Calculated properties

HSE06 hybrid DFT gives Fe at the In position (Fe<sub>In</sub>) in cubic In<sub>2</sub>O<sub>3</sub> (charge +2, spin 3/2, on the In site with 6 O at a mean 2.18 Å, about S6 symmetry, nucleus: In with 6 O at 2.10 to 2.33 Å, 3.33 Å from the atom with the most spin, mean of 6 alike) (remark: the isotropic part lacks core polarization) an isotropic part of the ¹¹⁵In hyperfine interaction of 18.7 MHz and a b(¹¹⁵In) (A∥ = a + 2b) of 1.75 MHz.
HSE06 hybrid DFT predicts that Ga on Zn's site next to a vacancy of Zn in InGaZnO4 in P2/m (Ga and Zn ordered in rows, charge 0, spin 1/2, about Cs symmetry, nucleus: In with 6 O at 2.12 to 2.22 Å, 2.22 Å from the atom with the most spin) (remark: this charge is never the stable one; the isotropic part lacks core polarization) has an isotropic part of the ¹¹⁵In hyperfine interaction of -144 MHz and a b(¹¹⁵In) (A∥ = a + 2b) of 0.26 MHz.